monoclinic scandium molybdenum nitride Sc5MoN6 (space group #12) by r²SCAN -> d ln μ/d ln V of the magnetic moment μ 1.70, K 221 GPa